Calculated properties

PBEsol gives LaIrH6 (R-3m) (on the lattice of LaCrH6) a bulk modulus B_0 of 76 GPa.